Computed values

According to PBEsol+D3(BJ), Pb2Zn2S3Te (space group Amm2) (at 3 GPa) (remark: doubtful: the gap is so narrow that the bands may be crossed or inverted) has a calculated smallest direct gap of 0.860 eV.
At the rMS-RPBEl level, Rb2TiBr5 (space group P4/mmm) shows a density of states within about 0.2 eV of the Fermi level of 0.362 states/eV per atom, a spin polarisation near the Fermi level of 100 % and a largest spin moment on one atom of 0.907 μB.
At the DFT-HSE06 level, LuZnSn<sub>2</sub> (space group P4/nmm) shows a volume of 22.6 Å³/atom.
According to DFT-r2SCAN, BaLuP<sub>2</sub>O<sub>8</sub> (space group P-3m1) ((0001)-plane biaxial strain: +1%) has a strain normal to the (0001) plane of -0.860 %.